Computed values

Within HSE06, wurtzite Zn0.67Mg0.33O with 2.08% of the anions replaced by S (relaxed lattice parameters and positions (zero stress), one Zn32Mg16O47S SQS, no configurational averaging) (remark: not checked against measurements) is found to have a longitudinal wave velocity along the c axis at constant electric displacement of 6.81 km/s.
Within LDA, GaN (wurtzite), La content 33.3% of cation sites ((0001)-oriented film at -2% biaxial strain, single Ga32La16N48 special quasirandom structure) (remark: not checked against measurements) is found to have a longitudinal wave velocity along the c axis at constant electric displacement of 5.98 km/s.
Within r2SCAN+rVV10, AlN (wurtzite), Zn content 8.33% and Si content 8.33% of cation sites ((0001)-oriented film at +1% biaxial strain, single Al40Zn4Si4N48 special quasirandom structure) (remark: not checked against measurements) is found to have a longitudinal wave velocity along the c axis at constant electric displacement of 10.46 km/s.
wurtzite AlN with In on 16.7% of the cation sites (stress-free, one quasi-random Al40In8N48 cell) was studied in PBEsol, where its longitudinal wave velocity along the c axis at constant electric displacement equals 9.32 km/s.